Formula & Space group & System & Theory & Remark & Result \\
\hline
W2Sc2C3 & C2/m & (001) face, d_slab = 10.3 Å & WC & - & electronic density of states near the Fermi level (within about 0.2 eV) 0.659 states/eV per atom \\
AlIn2NAs2 & I-4m2 & - & r2SCAN+D3(BJ) & - & volume 21.5 Å³/atom \\
MgMoFe4 & F-43m & neutral Mo-on-Fe antisite, 24-atom cell & r2SCAN+rVV10 & doubtful & electronic density of states near the Fermi level (within about 0.4 eV) 0.644 states/eV per atom; spin polarisation near the Fermi level 19.44 %; M_tot per cell 29.11 μB; highest spin moment of any atom 2.483 μB \\
SnPdSe4 & C2/m & neutral selenium-site vacancy (V_Se) (next to 1 Pd and 2 Sn), supercell size: 36 atoms & r2SCAN+D3(BJ) & - & calculated ε(lowest unoccupied) − ε(highest occupied) 0.198 eV \\